Computed values

Calculations on alpha-magnesium pyrovanadate [#14] with hybrid DFT (HSE06) yield a HSE06 lattice thermal conductivity in the a direction at 300 K from the phonon BTE of 5.48 W/m-K, a b-axis lattice thermal conductivity at 300 K (HSE06, phonon BTE) of 6.44 W/m-K, a HSE06 lattice thermal conductivity κ_lat in the c direction at 300 K from the phonon Boltzmann equation of 5.36 W/m-K, a Λ_50 at 300 K (phonon BTE, HSE06) of 39.5 nm, a Tr(κ_L)/3 of the isotope-pure crystal at 300 K from the phonon Boltzmann equation with HSE06 of 5.85 W/m-K and a four-phonon scattering fraction for heat-carrying phonons at 300 K (BTE, HSE06) of 3.6 %.
Calculations on Al1 Cd1 Sb1 Te1 [#29] with hybrid DFT (HSE06) yield a calculated electronic band gap of 1.8 eV.
With DFT (r2SCAN), we obtain for the (401) surface plane of Fe3 Si2 Zr1 [#12] a surface energy γ of 2.0 J/m2.
Calculations on ZnAlON [P3m1] with hybrid DFT (HSE06) yield a calculated direct band gap of 3.83 eV.
With r2SCAN+rVV10, we obtain for Bi1 Pd2 Pr5 [#140] a K_0 of 58 GPa.
Calculations on Ge2 La1 Ni1 [#63] with r2SCAN, from the optical spectrum yield a plasma frequency of the Drude term of 4.26 eV.
With r2SCAN+U, we obtain for AlMoO3 [P21/c] a volume of 10 Å3/atom.
With DFT (r2SCAN), we obtain for Ag1 Al1 S1 Te1 [#24] a magnetization M of 0.0 μB/atom.
With r2SCAN+rVV10, we obtain for CdIn2GeSb4 [I-42m] a volume of 33 Å3/atom.
With DFT (r2SCAN), we obtain for O6 Os1 Sr2 Zn1 [#14] a volume of 12 Å3/atom.
Calculations on Ge1 Hf2 N1 [#194] with DFT (r2SCAN) yield a volume of 15 Å3/atom.
With DFT (r2SCAN), we obtain for Pd1 Te4 [#53] a spectral bandwidth of optical hyperbolicity of 0.00 eV, a chroma of 2, a L* of 83, an a* of 1, a b* color value (+ yellow, − blue) of 0.0 and a minimum plasma energy over polarizations of 2.33 eV.
With DFT (r2SCAN), we obtain for C2 Y3 [#164] an rms electron velocity at the Fermi level of 2.98 10⁵ m/s, a plasma frequency for light polarized along a of 2.53 eV, a plasma frequency for light polarized along b of 2.53 eV, a plasma energy along the c direction of 1.05 eV and a r2SCAN Drude plasma frequency averaged in the layer plane of 2.53 eV.
With DFT (r2SCAN), we obtain for the (011) surface plane of Al1 C1 Zr3 [#63] a surface energy γ of 1.9 J/m2.
Calculations on Hg1 Mg1 P4 Si2 [#82] with the Bethe-Salpeter equation for an X-ray absorption spectrum (on r2SCAN's bands) yield a Bethe–Salpeter P 1s photoabsorption cross section at the lowest-energy peak of 0.29 Mb.
With DFT (r2SCAN), we obtain for defect chalcopyrite cadmium gallium telluride an EPC constant λ at a p-type doping level of 0.05 holes/atom (r2SCAN) of 0.31, a logarithmic average frequency of the Eliashberg function α²F(ω) from r2SCAN with 0.05 doped holes per atom of 7.9 meV, an anisotropic T_c at a doping of 0.05 holes per atom (r2SCAN) of 0.0 K and a r2SCAN superconducting transition temperature at a doping of 0.05 holes per atom of 0.0 K.
Calculations on the (321) surface plane of Nb3 Ni1 [#223] (non-spin-polarized) with DFT (r2SCAN) yield a surface energy γ of 2.5 J/m2.
Calculations on Cu2 Fe2 Ge4 O13 [#11] with r2SCAN+U yield a K_0 of 96 GPa.
Calculations on the (110) surface of Hf4O [Cmce] with DFT (r2SCAN) yield a work function φ of 3.8 eV.
With r2SCAN+rVV10, we obtain for I6 Rb3 Tb1 [#5] a shear modulus μ of 3 GPa and a Young's modulus of 9 GPa.
With linear response in r2SCAN, we obtain for Ni1 Ti2 Zr1 [#63] a dimensionless e-ph coupling constant of 0.344.
Calculations on Ca1 O6 Pb1 Ti2 [#38] with Meep, on r2SCAN with the gap of HSE06 yield a flat-lens zone efficiency η under 633 nm illumination of 42.3 %.
With DFT (r2SCAN), we obtain for open-framework silicon (Si24) an aa component of the lattice thermal conductivity tensor at 300 K (BTE with r2SCAN force constants) of 93.03 W/m-K, a lattice thermal conductivity along the b axis at 300 K (BTE, r2SCAN) of 66.43 W/m-K, a r2SCAN BTE lattice thermal conductivity along c at 300 K of 35.55 W/m-K, a mean free path above which phonons carry half of the heat at 300 K (Boltzmann transport, r²SCAN) of 307.9 nm, a lattice contribution to the thermal conductivity at 300 K (directional average, single isotope per element, r2SCAN + BTE) of 67.75 W/m-K and a four-phonon scattering fraction for heat-carrying modes at 300 K from the Boltzmann transport equation with r2SCAN of 6.3 %. As measured, Si (diamond cubic, Fd-3m) has a thermal conductivity of 150 W/(m K) (300 K). As measured, Si (diamond, Fd-3m) has a thermal conductivity of 1.48 W/(cm K) (300 K).
With DFT (r2SCAN), we obtain for N8 Ti3 Tm5 [#166] an electrical resistivity due to phonon scattering at 300 K in the direction of highest conductivity (r²SCAN plus any spin-orbit coupling correction) of 26.56 micro-ohm cm.